Simulation summary

When an Ir atom occupying a Ti lattice site in TiN (Fm-3m) is calculated with optB86b-vdW on r²SCAN geometries (remark: not checked against measurements), the heat of solution of iridium (references: bulk Ir and bulk Ti) is 6.60 eV.
When Os on Al's site in ScAl (Pm-3m) is calculated with r2SCAN meta-GGA (remark: not checked against measurements), the heat of solution of osmium (references: bulk Os and bulk Al) is -0.63 eV.
When a Co atom occupying a Rh lattice site in RhAl (Pm-3m) (element-rich limits at μ_i = μ_i(pure element) or where a vacancy formation energy reaches zero, other compounds neglected) is calculated with PBEsol on r²SCAN geometries (remark: not checked against measurements), the Co impurity formation energy in the Rh-rich limit, referenced to bulk Co is 1.11 eV and the Co impurity formation energy in the Al-rich limit, referenced to bulk Co is -0.82 eV.
We ran optB86b-vdW on r²SCAN geometries on a Pt atom occupying an Os lattice site in OsAl (Pm-3m) (element-rich limits at μ_i = μ_i(pure element) or where a vacancy formation energy reaches zero, other compounds neglected) (remark: not checked against measurements) and found that its Pt impurity formation energy in the Os-rich limit, referenced to bulk Pt is -1.59 eV and its Pt impurity formation energy in the Al-rich limit, referenced to bulk Pt is -2.32 eV.
We ran optB86b-vdW on r²SCAN geometries on a Cd atom occupying a Si lattice site in TiSi2 (Fddd) (remark: not checked against measurements) and found that its heat of solution of cadmium (references: bulk Cd and bulk Si) is 2.20 eV.
We ran RPBE on rescaled r²SCAN geometries on the I–vacancy complex in Mo (Im-3m) (I coordinated by 14 Mo, vacancy formation energy included, I from HI releasing H2) (remark: not checked against measurements) and found that its solution energy without ZPE correction is 3.70 eV and its heat of solution with the ZPE correction calculated in r2SCAN is 3.72 eV.
When a Pt atom occupying an Al lattice site in Ti2AlN (P63/mmc) is calculated with optB86b-vdW on r²SCAN geometries (remark: not checked against measurements), the heat of solution of platinum (references: bulk Pt and bulk Al) is -0.69 eV.
When a Pt atom occupying a N lattice site in Ta5N6 (P63/mcm) is calculated with PBEsol on r²SCAN geometries (remark: not checked against measurements), the dissolution energy of Pt with bulk Pt and N2 as reference states is 4.20 eV.
We ran PBEsol on r²SCAN geometries on interstitial Ge in RuSi (Pm-3m) (remark: not checked against measurements; it pushes an atom of Si off its site) and found that its dissolution energy of Ge, referenced to bulk Ge is 7.33 eV.
We ran r2SCAN meta-GGA on interstitially incorporated Rh in amorphous Ga2O3 (charge q = +2, E_F − E_VBM = E_g/2, mean of the per-cell minimum-energy sites) (remark: not checked against measurements; a learned potential made the glass) and found that its dissolution energy relative to bulk Rh is 0.44 eV and its insertion energy relative to an isolated Rh atom is -4.97 eV.
When an extra Sc atom in hydrogenated amorphous silicon carbide (SiC:H) with 42% H (charge 0, mean over cells' lowest sites) is calculated with HSE06 on r²SCAN geometries (remark: not checked against measurements; the glass is a bond-switching model; charge or spin leaves the guest in some cells), the insertion energy relative to an isolated Sc atom is -3.14 eV.
When a Pd atom occupying a Ni lattice site in Ni2Si (Pnma) (lowest-energy inequivalent site) is calculated with RPBE on r²SCAN geometries (remark: not checked against measurements), the heat of solution of palladium (references: bulk Pd and bulk Ni) is 0.12 eV.
When a La atom occupying a Nb lattice site in Nb2N (P-31m) is calculated with optB86b-vdW on r²SCAN geometries (remark: not checked against measurements), the heat of solution of lanthanum (references: bulk La and bulk Nb) is 2.59 eV.
When Zn on N's site in VN (P-6m2) (rich limits set by the pure elements or spontaneous vacancies, ignoring other compounds) is calculated with PBEsol on r²SCAN geometries (remark: not checked against measurements; a structure wasn't relaxed in its final electronic state), the Zn impurity formation energy in the V-rich limit, referenced to bulk Zn is 6.68 eV and the Zn impurity formation energy in the N-rich limit, referenced to bulk Zn is 9.44 eV.
When interstitially incorporated Rh in amorphous Y2Si2O7 (charge q = -1, E_F − E_VBM = E_g/2, mean of the per-cell minimum-energy sites) is calculated with r²SCAN+rVV10 on r²SCAN geometries (remark: not checked against measurements; a learned potential made the glass), the dissolution energy relative to bulk Rh is 3.18 eV and the insertion energy relative to an isolated Rh atom is -2.61 eV.
When one triplet O2 molecule in Al3O3N (amorphous) (energetically preferred site in one glass model, centered 2.15 Å from the nearest atom of the unperturbed network, closest approach O–Al at 1.95 Å) is calculated with r²SCAN on r²SCAN+rVV10 geometries (remark: not checked against measurements; a learned potential made the glass; bonds of the glass change; the search can miss sites where the gas takes an electron or reacts; the gas is partly an ion, which semilocal DFT favours; some of the gas's spin passes to the glass), the insertion energy (from the gas phase, negative when bound) is 1.31 eV.
When Si on C's site in MoC (P-6m2) is calculated with optB86b-vdW on r²SCAN geometries (remark: not checked against measurements), the dissolution energy of Si with bulk Si and diamond as reference states is 2.80 eV.
When an Os atom occupying an Al lattice site in Al3Sc (Pm-3m) (element-rich limits at μ_i = μ_i(pure element) or where a vacancy formation energy reaches zero, other compounds neglected) is calculated with PBEsol on r²SCAN geometries (remark: not checked against measurements), the Os impurity formation energy in the Al-rich limit, referenced to bulk Os is 0.00 eV and the Os impurity formation energy in the Sc-rich limit, referenced to bulk Os is -0.63 eV.
When Ga on Ti's site in TiC (Fm-3m) (rich limits set by the pure elements or spontaneous vacancies, ignoring other compounds) is calculated with RPBE on r²SCAN geometries (remark: not checked against measurements), the Ga impurity formation energy in the Ti-rich limit, referenced to bulk Ga is 4.18 eV and the Ga impurity formation energy in the C-rich limit, referenced to bulk Ga is 3.68 eV.
When one N2 molecule in amorphous WO3 (at one cell's lowest site, centred 2.98 Å from the nearest atom of the undisturbed glass, closest contact N to O 2.84 Å) is calculated with r²SCAN on r²SCAN+rVV10 geometries (remark: not checked against measurements; a learned potential made the glass; its cells are open ones, with large voids), the insertion energy (from the gas phase, negative when bound) is -0.11 eV.
We ran PBEsol on r²SCAN geometries on a Mn atom occupying a Mo lattice site in Mo2C (Pbcn) (element-rich limits at μ_i = μ_i(pure element) or where a vacancy formation energy reaches zero, other compounds neglected) (remark: not checked against measurements) and found that its Mn impurity formation energy in the Mo-rich limit, referenced to bulk Mn is 0.60 eV and its Mn impurity formation energy in the C-rich limit, referenced to bulk Mn is 0.29 eV.
We ran PBEsol on r²SCAN geometries on Fe at an interstitial site in NiSi2 (Fm-3m) (remark: not checked against measurements; it pushes an atom of Ni off its site) and found that its dissolution energy of Fe, referenced to bulk Fe is -0.20 eV.
We ran PBEsol on rescaled r²SCAN geometries on Br at an interstitial site in CoSi (P213) (preferred site, Br with 3 Co and 3 Si as neighbors, host Co displaced from regular lattice positions, HBr as Br source and H2 as by-product) (remark: not checked against measurements; the small cell strains the interstitial, raising its energy) and found that its solution energy without ZPE correction is 10.76 eV and its heat of solution with the ZPE correction calculated in r2SCAN is 10.78 eV.
When an interstitial Ti impurity in hydrogenated silicon carbonitride dielectric (amorphous SiCN:H, [H] = 39 at.%) (charge q = +3, E_F − E_VBM = E_g/2, mean of the per-cell minimum-energy sites) is calculated with HSE06 on r²SCAN geometries (remark: not checked against measurements; the glass is a bond-switching model; the glass settled further in some cells), the insertion energy relative to an isolated Ti atom is -0.33 eV.